Calculated properties

DFT-PBEsol run on ThAs (Pm-3m) finished: near-Fermi-level density of states (DOS, window half-width ≈ 0.4 eV) = 0.716 states/eV per atom, Voigt–Reuss–Hill shear modulus = 46.67 GPa, Young's modulus E in the Hill approximation = 122.1 GPa, elastic constant C11 = 184.0 GPa, elastic constant C12 = 67.16 GPa, elastic constant C44 = 40.15 GPa
DFT-r2SCAN run on triclinic GeSi3C (P1), boron replacing carbon (next to 3 Ge and 1 Si), 1 of 6 replaced finished: near-Fermi-level density of states (DOS, window half-width ≈ 0.4 eV) = 0.079 states/eV per atom